G₀W₀@r²SCAN gives monoclinic Cd1 Ga1 La1 O6 Ti1 (Pc, #7) (start: r²SCAN) an energy difference between the lowest direct and fundamental quasiparticle gaps (G₀W₀, r²SCAN starting point) of 0.06 eV.